Formula; Symmetry; Functional; Result
Heusler UNi2In; -; DFT (r2SCAN); magnitude of the U spin magnetic moment with spin-orbit coupling 1.69 μB
AmGe(PO4)2; C2/m; DFT (r2SCAN); "magnitude of the Am spin magnetic moment with spin-orbit coupling 6.27 μB; total ms (with SOC) 6.85 μB per formula unit"